Crystal & Symmetry & Case & Method & Result & measured \\
\hline
SmZnAsO & R-3m & - & DFT (r2SCAN) & density 7.01 g/cm³; energy above competing phases 10 meV/atom & - \\
TiCd2 & P-3m1 & - & DFT (PBEsol) & density 7.99 g/cm³; energy above competing phases 114 meV/atom; states at Fermi level 0.80 per eV per atom & - \\
MnU4N8 & I4/mmm & - & DFT (r2SCAN) & density 11.78 g/cm³; energy above competing phases 27 meV/atom; cohesive energy 6.34 eV/atom & - \\
Ti3Hg2B4 & P-3m1 & - & r²SCAN+rVV10 & density 8.98 g/cm³; energy above competing phases 13 meV/atom; cohesive energy 5.38 eV/atom; states at Fermi level 0.21 per eV per atom & - \\
Cs6Cu12ScTi2Mo2ReTe8Se12S4 & Pm & - & DFT (r2SCAN) & density 4.99 g/cm³; energy above competing phases 89 meV/atom; cohesive energy 3.72 eV/atom & - \\
Mn2FeAl & Imm2 & - & DFT (r2SCAN) & density 6.18 g/cm³; energy above competing phases 25 meV/atom; cohesive energy 3.84 eV/atom; states at Fermi level 0.42 per eV per atom & - \\
barium triflate (BaC2S2O6F6) & C2/c & - & r²SCAN+rVV10 & density 3.12 g/cm³; energy above competing phases 118 meV/atom; cohesive energy 4.61 eV/atom & - \\
CePt4In & F-43m & - & DFT (r2SCAN) & density 15.53 g/cm³; cohesive energy 5.72 eV/atom; states at Fermi level 0.75 per eV per atom & - \\
antifluorite Rb2O & Fm-3m & - & DFT (r2SCAN) & density 4.04 g/cm³; cohesive energy 2.50 eV/atom & density 4.05 g/cm³ (fluorite, X-ray), cohesive energy 177.8 kcal/mol, or 2.57 eV per atom (atomization energy per formula unit) \\
SrBi2O4 & P2_1/m & - & r²SCAN+rVV10 & density 7.52 g/cm³; energy above competing phases 82 meV/atom; cohesive energy 4.46 eV/atom & SrBi2O4 (C2/m): density 7.392 g/cm³ (from XRD lattice parameters) \\
WGa2 & Cmcm & - & DFT (r2SCAN) & density 11.88 g/cm³; energy above competing phases 127 meV/atom; cohesive energy 4.50 eV/atom; states at Fermi level 0.25 per eV per atom & - \\
Sc8Ta8N16H & P-6m2 & no spin & DFT (r2SCAN) & density 9.75 g/cm³; cohesive energy 7.06 eV/atom; states at Fermi level 0.182 per eV per atom & - \\
Ba20Ca20Mg19Si3P38 & Cm & - & LAK & density 3.26 g/cm³; energy above competing phases 30 meV/atom & - \\
NaPb8Sn18HTe27 & Cm & no spin & DFT (r2SCAN) & density 6.60 g/cm³; cohesive energy 2.99 eV/atom & - \\
Ni2Pd4AgAu3 & P4mm & - & r²SCAN+rVV10 & density 13.91 g/cm³; energy above competing phases 33 meV/atom; cohesive energy 4.27 eV/atom; states at Fermi level 0.49 per eV per atom & - \\
GdPd15PSe31 & P1 & - & r²SCAN+rVV10 & density 6.60 g/cm³; energy above competing phases 56 meV/atom; cohesive energy 3.67 eV/atom & - \\
InAlGeO5 & Pbam & - & DFT (r2SCAN) & density 5.97 g/cm³; cohesive energy 5.27 eV/atom & - \\
Nb3Mo3Hg & P4/nmm & - & DFT (r2SCAN) & density 10.42 g/cm³; energy above competing phases 88 meV/atom; cohesive energy 5.26 eV/atom; states at Fermi level 0.86 per eV per atom & - \\
Ta7Si5As6Se & P-4m2 & - & DFT (r2SCAN) & density 10.32 g/cm³; energy above competing phases 63 meV/atom; cohesive energy 5.73 eV/atom; states at Fermi level 0.24 per eV per atom & - \\
RaBaCuScO3Te & P4/nmm & - & r²SCAN+rVV10 & density 6.99 g/cm³; energy above competing phases 32 meV/atom; cohesive energy 5.51 eV/atom & - \\
ZrCuAs2 & P4/nmm & - & DFT (r2SCAN) & density 7.47 g/cm³; energy above competing phases 44 meV/atom; cohesive energy 4.50 eV/atom; states at Fermi level 0.44 per eV per atom & - \\
CuZn2GaS4 & I-42m & - & DFT (r2SCAN) & density 4.27 g/cm³; energy above competing phases 3 meV/atom; cohesive energy 3.53 eV/atom & - \\
BaNd2Ir2H12Te & C2/m & - & DFT (r2SCAN) & density 6.93 g/cm³; energy above competing phases 8 meV/atom & - \\
GaAlS2 & C2/c & - & r²SCAN+rVV10 & density 2.86 g/cm³; energy above competing phases 167 meV/atom; cohesive energy 4.05 eV/atom & - \\
Cs2Ca4SiAs2 & I4/mmm & - & DFT (r2SCAN) & density 3.20 g/cm³; energy above competing phases 20 meV/atom; cohesive energy 3.11 eV/atom & - \\
sulvanite-type copper tantalum sulfide & - & - & DFT (r2SCAN) & density 5.01 g/cm³; energy above competing phases -64 meV/atom; cohesive energy 4.65 eV/atom & - \\
Y3B10Se2 & I4/mmm & no spin & DFT (r2SCAN) & density 4.51 g/cm³; cohesive energy 5.87 eV/atom; states at Fermi level 0.352 per eV per atom & - \\
CaRu2O6 & P-31m & - & r²SCAN+rVV10 & density 5.01 g/cm³; energy above competing phases 14 meV/atom; cohesive energy 5.32 eV/atom & - \\
CaMgHf2O6 & R-3 & - & DFT (r2SCAN) & density 6.88 g/cm³; energy above competing phases 57 meV/atom; cohesive energy 6.86 eV/atom & - \\
NiPd2Au2 & I4/mmm & - & r²SCAN+rVV10 & density 14.80 g/cm³; energy above competing phases 47 meV/atom; cohesive energy 4.33 eV/atom; states at Fermi level 0.53 per eV per atom & - \\
YSn2Ge & Cmcm & - & DFT (r2SCAN) & density 6.73 g/cm³; energy above competing phases 30 meV/atom; cohesive energy 4.11 eV/atom; states at Fermi level 0.33 per eV per atom & - \\
Li7ZnP & P3m1 & - & DFT (r2SCAN) & density 1.82 g/cm³; energy above competing phases 56 meV/atom; cohesive energy 2.11 eV/atom; states at Fermi level 0.12 per eV per atom & - \\